Calculated properties

With DD-PBE0, we obtain for interstitial F in amorphous In-Ga-Zn-O with an In:Ga:Zn atomic ratio of 1:4:1 (at a site where it rests at charge -1 as a fluoride ion, with F bonded to Ga at 1.91 Å, In at 2.20 Å, Fermi level at the conduction band minimum, against ½F2) (remark: a learned potential made the glass; not checked against measurements; one site in one model) a formation energy (charge -1) of -3.38 eV. With optB88-vdW//rev-vdW-DF2, we obtain for atomic H adsorbed on Si-terminated CoSi2(111) precovered with 8.1 Cl per nm² (1.12 nm² cell) (remark: the same calculation in rev-vdW-DF2 missed its lab check on clean surfaces; the surface itself rearranges) a formation energy (against H2(g)) of -0.10 eV and a change in adsorption energy from the clean surface (positive if weaker) of 0.20 eV. With r²SCAN, we obtain for interstitial N<sub>2</sub> in a-InGaZnO with In:Ga:Zn = 5:1:6 (at a site beside a void where it rests at charge 0 as an N2 molecule, with N bonded to no metal, and N bonded to Zn at 2.32 Å, Fermi level at the conduction band minimum, against N2 gas) (remark: a learned potential made the glass; not checked against measurements; without dispersion; one site in one model) a formation energy (charge 0) of 1.18 eV. Calculations on fluorine substituting for oxygen in amorphous indium gallium zinc oxide (In:Ga:Zn = 10:1:1) (at an O site originally bonded to Ga at 1.86 Å, In at 2.18 Å, In at 2.24 Å, In at 2.28 Å, Fermi level at the conduction band minimum, against ½F2 and ½O2) with r²SCAN (remark: a learned potential made the glass; not checked against measurements; one site in one model; in a larger cell the conduction band may take its electrons) yield a formation energy (charge -1) of 0.78 eV.